Simulation summary

DFT-HSE06 gives C8H5F in P21 a calculated band gap of 4.5 eV.
DFT-r2SCAN gives CaIrSn2 in Cmcm an elastic constant (C11) of 158 GPa, an elastic constant (C12) of 46.4 GPa, an elastic constant (C13) of 91.0 GPa, an elastic constant (C22) of 128 GPa, an elastic constant (C23) of 49.5 GPa and an elastic constant (C33) of 117 GPa.